First-principles data

formula & space group & case & theory & remark & residual resistivity ρ$_{0}$ [μΩ-cm] & specific residual resistivity of the defects ρ$_{0}$/c [μΩ cm per % of sites] \\
\hline
W & Im-3m & randomly placed In atoms on W sites, 3.0 per 100 lattice sites, atoms at rest, averaged over directions & PBEsol + Kubo-Greenwood & spin-orbit coupling, which is left out, would probably raise it & 26.5 & 8.8 \\
titanium disilicide & Fddd & randomly distributed Rh_Ti substitutional defects, c = 11.9/100 per lattice site, or 36% relative to Ti sites only, static ions, directional average & r2SCAN + Kubo-Greenwood on PBEsol geometries & - & 263 & 22 \\